{"formula": "hercynite (iron(II) aluminate)", "case": "uniaxially strained by +2% along [110], zero transverse strain", "xc": "PBE", "remark": "doubtful: the average over energy may be far from the value at the Fermi level itself, and can even change the other way", "near-Fermi-level density of states (DOS, window half-width ≈ 0.4 eV) [states/eV per atom]": 0.395}
{"formula": "Au₃Cu₅Sn₈", "sg": "P-3m1", "xc": "vdW-DF-cx", "near-Fermi-level density of states (DOS, window half-width ≈ 0.4 eV) [states/eV per atom]": 0.359}
{"formula": "HfZrTaN₃", "sg": "P2₁/m", "xc": "PBEsol", "near-Fermi-level density of states (DOS, window half-width ≈ 0.4 eV) [states/eV per atom]": 0.347}
{"formula": "TaCo", "sg": "Pm-3m", "xc": "WC", "near-Fermi-level density of states (DOS, window half-width ≈ 0.4 eV) [states/eV per atom]": 1.071, "highest spin moment of any atom [μB]": 1.062}
{"formula": "Al₅BN₃P₃", "sg": "Cm", "xc": "PBE", "near-Fermi-level density of states (DOS, window half-width ≈ 0.4 eV) [states/eV per atom]": 0.048}
{"formula": "Ta2Nb2VMoN6", "sg": "P-6", "case": "+2% uniaxial strain along [0001]", "xc": "r2SCAN", "near-Fermi-level density of states (DOS, window half-width ≈ 0.4 eV) [states/eV per atom]": 0.346, "energy relative to the unstrained structure [meV/atom]": 7.285, "axial stress under uniaxial loading (tensile positive) [GPa]": 10.50}
{"formula": "Ta₃AlC₂ MAX phase", "xc": "WC", "near-Fermi-level density of states (DOS, window half-width ≈ 0.4 eV) [states/eV per atom]": 0.204}
{"formula": "BiGa4AlN6", "sg": "P3m1", "xc": "PBE", "remark": "doubtful", "near-Fermi-level density of states (DOS, window half-width ≈ 0.4 eV) [states/eV per atom]": 0.214}
{"formula": "RuIrNi₂Si₈", "sg": "P4/mmm", "xc": "BLYP", "near-Fermi-level density of states (DOS, window half-width ≈ 0.4 eV) [states/eV per atom]": 0.286}
{"formula": "Ti₃Hf₃Al₂C₄", "sg": "P-3m1", "case": "in the unit cell of Ti₃Nb₃Al₂C₄", "xc": "rSCAN", "near-Fermi-level density of states (DOS, window half-width ≈ 0.4 eV) [states/eV per atom]": 0.250}
{"formula": "TiMo2WTe8", "sg": "Pmm2", "case": "+3% biaxial strain in the (010) plane", "xc": "LDA", "near-Fermi-level density of states (DOS, window half-width ≈ 0.4 eV) [states/eV per atom]": 0.408}
{"formula": "HfWO4", "sg": "Pc", "xc": "r2SCAN", "remark": "doubtful: the average over energy may be far from the value at the Fermi level itself, and can even change the other way", "near-Fermi-level density of states (DOS, window half-width ≈ 0.4 eV) [states/eV per atom]": 0.331}
{"formula": "Co₂IrNiAs₂", "sg": "P-62m", "case": "biaxially strained by -1% in the (0001) plane", "xc": "PBE", "remark": "doubtful", "near-Fermi-level density of states (DOS, window half-width ≈ 0.4 eV) [states/eV per atom]": 0.895, "spin polarization around the Fermi energy [%]": -47.90}
{"formula": "indium", "sg": "R-3m", "xc": "LDA (VWN)", "near-Fermi-level density of states (DOS, window half-width ≈ 0.4 eV) [states/eV per atom]": 0.458}
{"formula": "LaOs4Sb12", "sg": "Im-3", "case": "at 8 GPa", "xc": "LDA", "remark": "doubtful", "near-Fermi-level density of states (DOS, window half-width ≈ 0.4 eV) [states/eV per atom]": 0.308}
{"formula": "Cr₃SnO₈", "sg": "C2/m", "xc": "r2SCAN", "near-Fermi-level density of states (DOS, window half-width ≈ 0.4 eV) [states/eV per atom]": 0.248, "spin polarization around the Fermi energy [%]": 99.99, "highest spin moment of any atom [μB]": 2.208}
{"formula": "PtNi₃Ge₄", "sg": "P2₁/m", "xc": "r2SCAN", "near-Fermi-level density of states (DOS, window half-width ≈ 0.4 eV) [states/eV per atom]": 0.319}
{"formula": "Ta₃Ti₅Si₈", "sg": "Pmm2", "xc": "r2SCAN", "near-Fermi-level density of states (DOS, window half-width ≈ 0.4 eV) [states/eV per atom]": 0.537}
{"formula": "Hf₂Zr₃Ti₃N₈", "sg": "P2/m", "case": "biaxially strained by -4.5% in the (001) plane", "xc": "r2SCAN", "near-Fermi-level density of states (DOS, window half-width ≈ 0.4 eV) [states/eV per atom]": 0.302}
{"formula": "MoTa₃O₈", "sg": "Cm", "case": "under an applied pressure of 6 GPa", "xc": "rev-vdW-DF2", "near-Fermi-level density of states (DOS, window half-width ≈ 0.4 eV) [states/eV per atom]": 0.223}
{"formula": "LiZnGa₂", "sg": "P2/m", "xc": "r2SCAN", "near-Fermi-level density of states (DOS, window half-width ≈ 0.4 eV) [states/eV per atom]": 0.254}
{"formula": "ScCo6Ge6", "sg": "P6/mmm", "xc": "LDA", "near-Fermi-level density of states (DOS, window half-width ≈ 0.4 eV) [states/eV per atom]": 0.692}
{"formula": "SbSe₂", "sg": "C2/c", "xc": "LDA", "remark": "doubtful: it relaxed to a cell whose proportions differ from the given one's by over 8%", "near-Fermi-level density of states (DOS, window half-width ≈ 0.4 eV) [states/eV per atom]": 0.290}
{"formula": "InGaNAs", "sg": "Cm", "xc": "LDA", "near-Fermi-level density of states (DOS, window half-width ≈ 0.4 eV) [states/eV per atom]": 0.140}